Computed values

| formula | symmetry | method | result |
|---|---|---|---|
| Sn5Co6Y3 | Immm | r2SCAN | mean Bader basin volume (Y) 15.9 Å³; mean Bader basin volume (Co) 15.1 Å³; mean Bader basin volume (Sn) 24.5 Å³ |
| La6Ge2PSe3 | C2/m | r²SCAN+rVV10 | mean Bader basin volume (La) 23.5 Å³; mean Bader basin volume (Ge) 35.9 Å³; mean Bader basin volume (P) 33.3 Å³; mean Bader basin volume (Se) 34.5 Å³ |
| Ni2Y5Sb | I4/mcm | r2SCAN | mean Bader basin volume (Y) 19.1 Å³; mean Bader basin volume (Ni) 28.2 Å³; mean Bader basin volume (Sb) 42.1 Å³ |
| C14H15N5S2 | P-1 | r²SCAN+rVV10 | mean Bader basin volume (C) 9.9 Å³; mean Bader basin volume (H) 6.2 Å³; mean Bader basin volume (N) 14.1 Å³; mean Bader basin volume (S) 28.4 Å³ |
| SnPb3Cl8 | C2 | r²SCAN+rVV10 | mean Bader basin volume (Pb) 23.3 Å³; mean Bader basin volume (Sn) 22.1 Å³; mean Bader basin volume (Cl) 30.3 Å³ |
| Ni12Tm2P7 | P-6 | r2SCAN | mean Bader basin volume (Tm) 13.4 Å³; mean Bader basin volume (Ni) 10.5 Å³; mean Bader basin volume (P) 14.3 Å³ |
| Zr5Mn7 | P-1 | r2SCAN | mean Bader basin volume (Zr) 17.3 Å³; mean Bader basin volume (Mn) 17.8 Å³ |
| SnBiF5 | Cm | r2SCAN | mean Bader basin volume (Bi) 17.0 Å³; mean Bader basin volume (Sn) 21.3 Å³; mean Bader basin volume (F) 14.0 Å³ |